First-principles data

TASK run on Al vacancy in the interfacial region of pseudomorphic Al₀.₅Ga₀.₅N on GaN(0001), 6.0 Å into the Al₀.₅Ga₀.₅N from interface 2, the N-face (000-1) of GaN against Al₀.₅Ga₀.₅N, site bonded to 4 N (remark: one site in one model; a broken-symmetry spin state; the same calculation in HSE06 missed its lab check) finished: defect effective U parameter centered on charge state 0 = 0.84 eV
HSE06 hybrid DFT run on H interstitial near the Si(001) interface with HfSiO₄, 0.2 Å into the amorphous HfSiO4 from interface 1, the upper (001) face of Si against HfSiO4, bonded to 1 Hf + 1 Si at charge +1, bonded to 1 Si at charge -1 (remark: one site in one model; includes a wider rearrangement of the stack; its rebonding leaves an atom further out short of a bond; not converged with the cell's size; this method missed its lab check) finished: defect effective U parameter centered on charge state 0 = -1.65 eV
TASK run on W_Hf near the a-HfO₂/monolayer WSe₂ interface, d = 2.7 Å from interface 1 into a-HfO₂, local coordination 7 × O (remark: one site in one model; includes a wider rearrangement of the stack; not converged with the cell's size; the same calculation in HSE06 missed its lab check) finished: defect effective U parameter centered on charge state 0 = 0.80 eV, defect effective U parameter centered on charge state -1 = -0.19 eV
TASK run on interstitial O near the a-HfO₂/a-InGa₃Zn₂O₈ interface, 0.2 Å into amorphous InGa₃Zn₂O₈ from interface 1, bonded to 1 Hf + 1 O + 1 Zn at charge 0 and to 1 Hf + 1 In + 1 Zn at charge -2 (remark: one site in one model; includes a wider rearrangement of the stack; the defect moves or rebonds away from this site; not converged with the cell's size; its depth differs with its charge; the same calculation in HSE06 missed its lab check) finished: defect effective U parameter centered on charge state -1 = -0.63 eV
TASK run on V_Si near the SiO₂/Si₀.₅Ge₀.₅(001) interface (Si₀.₅Ge₀.₅ strain-relaxed), 0.8 Å into the Si0.5Ge0.5 from interface 2, at a site bonded to 1 Ge + 2 O + 1 Si (remark: one site in one model; includes a wider rearrangement of the stack; the same calculation in HSE06 missed its lab check) finished: defect effective U parameter centered on charge state +1 = 0.16 eV
HSE06 hybrid DFT run on a-InGaZnO (In:Ga:Zn = 4:1:1) with one O atom replaced by N, mean of the values at the individual sites (remark: a learned potential made the glass; not checked against measurements, and a related check on crystals missed; a single hole may be bound too weakly) finished: correlation energy U = 0.05 eV
HISS run on N on Si's site near the interface of pseudomorphic Si0.75Ge0.25 on Si(001), 7.2 Å into the Si from interface 1, at a site bonded to 4 Si (remark: one site in one model; the same calculation in HSE06 missed its lab check) finished: defect effective U parameter centered on charge state 0 = 0.71 eV
HISS run on interstitial O near the interface of amorphous HfO2 on amorphous SiO2, 3.4 Å into the amorphous HfO2 from interface 2, bonded to 2 O at charge +2, bonded to 4 Hf at charge -2 (remark: one site in one model; includes a wider rearrangement of the stack; the defect moves or rebonds away from this site; the same calculation in HSE06 missed its lab check) finished: defect effective U parameter centered on charge state -1 = -1.13 eV
TASK run on Hf-for-Si substitution near the HfO₂/Si(001) interface, 2.7 Å into the Si from interface 2, the lower (001) face of Si against HfO2, at a site bonded to 4 Si (remark: one site in one model; not converged with the cell's size) finished: defect effective U parameter centered on charge state 0 = 1.49 eV
HSE06 hybrid DFT run on interstitial O near the interface of amorphous Al2O3 on amorphous InGaZnO4, 0.5 Å into the amorphous InGaZnO4 from interface 2, bonded to 1 O + 1 Zn at charge +2, bonded to 1 Al + 2 In + 1 Zn at charge -2 (remark: one site in one model; includes a wider rearrangement of the stack; not converged with the cell's size; its depth differs with its charge; this method missed its lab check) finished: defect effective U parameter centered on charge state -1 = -0.83 eV
HISS run on S_O near the a-HfO₂/monolayer MoS₂ interface, d = 1.4 Å from interface 2 into a-HfO₂, local coordination 3 × Hf (remark: one site in one model; includes a wider rearrangement of the stack; not converged with the cell's size; an unsure charge correction; its depth differs with its charge; the same calculation in HSE06 missed its lab check) finished: defect effective U parameter centered on charge state +5 = -0.49 eV
HSE06 hybrid DFT run on Al vacancy near the interface of a SiO₂ layer on the polar faces of Al₀.₂₅Ga₀.₇₅N, Al₀.₂₅Ga₀.₇₅N (000-1) N-face against SiO₂, interface 2, 3.9 Å into Al₀.₂₅Ga₀.₇₅N, site bonded to 4 N (remark: one site in one model; not converged with the cell's size; an unsure charge correction; this method missed its lab check) finished: defect effective U parameter centered on charge state -2 = 0.48 eV
r2SCAN meta-GGA run on missing Si atom near the SiO₂/4H-SiC(1-100) interface, site bonded to 3 C + 1 O, 4H-SiC region, 1.1 Å from interface 2 (remark: one site in one model; includes a wider rearrangement of the stack; its rebonding leaves an atom further out short of a bond; not converged with the cell's size; a broken-symmetry spin state; the same calculation in HSE06 missed its lab check) finished: defect effective U parameter centered on charge state -2 = 0.57 eV, defect effective U parameter centered on charge state -3 = 1.01 eV
TASK run on interstitial O near the interface of amorphous HfO2 on amorphous InGaZnO4, 3.2 Å into the amorphous HfO2 from interface 2, bonded to 1 Hf + 1 O at charge +2, bonded to 1 Ga + 2 In + 1 Zn at charge -2 (remark: one site in one model; the defect moves or rebonds away from this site; its depth differs with its charge; the same calculation in HSE06 missed its lab check) finished: defect effective U parameter centered on charge state 0 = 1.92 eV
HISS run on H interstitial near where Al₂O₃ meets the (0001) face of Al₀.₂₅Ga₀.₇₅N, N-face (000-1) Al₀.₂₅Ga₀.₇₅N/amorphous Al₂O₃ interface 2, 2.1 Å on the a-Al₂O₃ side, bonded to 1 O in charge state +1, to 2 Al in charge state -1 (remark: one site in one model; its depth differs with its charge; the same calculation in HSE06 missed its lab check) finished: defect effective U parameter centered on charge state 0 = -3.10 eV
HISS run on silicon vacancy close to the Si(001)/Si₄O₅N₂ interface, 5.1 Å into the Si from interface 1, at a site bonded to 4 Si (remark: one site in one model; a nearby site is lower; a lower state of another sort isn't counted; the same calculation in HSE06 missed its lab check) finished: defect effective U parameter centered on charge state -1 = 0.20 eV